With r²SCAN, we obtain for orthorhombic MgPtAl2 [Cmcm] a ρλ figure of merit along the worst transport axis of 21.0 ×10⁻¹⁶ Ω m².